First-principles data

## the first transition state in the aqueous oxidation of the Ga-P bond of Ga(OH)2(H2O)-PH2 (a cluster model of GaP) by H2O2, no further explicit waters, etchant at 1 mol/L, multistep oxidation; at this point: Ga-O forms, Ga-O breaks and H transfer
B3LYP-D4/C-PCM results
Ga–P distance to the leaving group: 2.322 Å
unsigned wavenumber of the imaginary mode: 700 cm^-1
Ga-O distance (forming bond): 2.293 Å
angle between the forming bond and the leaving-group bond: 97 deg

## second intermediate of aqueous Ga-P bond oxidation by H$_{2}$O$_{2}$ in the GaP cluster model Ga(OH)$_{2}$(H$_{2}$O)-PH$_{2}$, 1 further explicit water, etchant at 1 mol/L, multistep oxidation; at this point: with the bond whole and a new group other than water on the metal
B3LYP-D4/C-PCM results
Ga–P distance to the leaving group: 2.671 Å